According to DD-RSH-CAM, a Lu_Ta center in wolframite-type ScTaO4 (25% Lu doping) has a calculated largest energy gap near the Fermi level of 3.353 eV, a calculated HOMO-LUMO gap of 2.936 eV, a total magnetization of the cell of 2 Bohr magnetons and a largest local magnetic moment (spin contribution) of 0.829 Bohr magnetons. At the BEEF-vdW level, tetragonal Ca2FeO3Br (P4/nmm) (remark: not the ground state; doubtful: differences from other cells or methods may come from unequal k-meshes, smearings or other settings) shows a spin polarization P close to the Fermi level of -73.41 %. At the PBEsol level, tetragonal ordered Hf0.25Zr0.5Ti0.25N (110) (P4mm) (9.0 Å slab) shows an electron work function of 2.29 eV. According to SevenNet-l3i5 (machine-learned potential), a P_Se center in tetragonal Zr3Zn4Se (I4/mcm) (substituted fraction x = 1/4) has a ΔE_sub of -0.36 eV.